{"formula": "HfZrO4", "sg": "Pc", "xc": "DFT-HSE06", "remark": "doubtful: it includes the strain energy of another functional's geometry", "ΔH_mix relative to ZrO2 (Pca21) and HfO2 (Pca21) [meV atom⁻¹]": 0.215}
{"formula": "triclinic HfZr3O8", "sg": "P1", "xc": "rev-vdW-DF2", "remark": "doubtful: it includes the strain energy of another functional's geometry", "ΔH_mix relative to ZrO2 (Pca21) and HfO2 (Pca21) [meV atom⁻¹]": 0.281}